DFT results

At the r2SCAN level, Pt2HfGe [P63/mmc] shows a crystal density of 15.56 g/cm³, a cohesive energy of 6.29 eV per atom and a N(E_F) of 0.68 per eV per atom. At the r2SCAN level, Zr2H [No. 164] shows a crystal density of 6.12 g/cm³, a decomposition energy ΔE_d (compound minus competing phases) of 84 meV atom⁻¹, a cohesive energy of 4.81 eV per atom and a N(E_F) of 0.71 per eV per atom. According to r²SCAN+rVV10, CsNaLa2O4 [No. 26] has a crystal density of 5.26 g/cm³ and a cohesive energy of 5.53 eV per atom. At the r2SCAN level, Na2HgSiS4 [No. 82] shows a crystal density of 3.43 g/cm³. According to r2SCAN, β-Zr has a crystal density of 6.61 g/cm³, a decomposition energy ΔE_d (compound minus competing phases) of 131 meV atom⁻¹, a cohesive energy of 5.56 eV per atom and a N(E_F) of 1.69 per eV per atom. In experiments on it, the density is 6.47 g/cm³ (β, bcc, high-temperature phase, actual measurement temperature unclear). In experiments on Zr (P63/mmc), the cohesive energy is 6.32 eV per atom (0 K). According to r2SCAN, LiMnPdF6 [No. 102] has a crystal density of 4.32 g/cm³, a decomposition energy ΔE_d (compound minus competing phases) of 41 meV atom⁻¹ and a cohesive energy of 4.00 eV per atom. At the r²SCAN+rVV10 level, PbBiOSF [Pnma] shows a crystal density of 8.30 g/cm³, a decomposition energy ΔE_d (compound minus competing phases) of 53 meV atom⁻¹ and a cohesive energy of 3.92 eV per atom. According to r2SCAN, Sc3Ni2Si [No. 227] has a crystal density of 4.81 g/cm³, a decomposition energy ΔE_d (compound minus competing phases) of 26 meV atom⁻¹, a cohesive energy of 4.96 eV per atom and a N(E_F) of 0.33 per eV per atom.